* BH₃ adsorbed on the clean NiSi(010) surface, indexed in the Pnma setting with b shortest, molecular adsorption, coverage 0.89 nm⁻²: r2SCAN+rVV10 (remark: the thin slab distorts; the surface is metastable, as it has a lower form) adsorbate charge state from Bader charge analysis (net charge, electron gain negative) -0.73 e, work function change upon adsorption -0.04 eV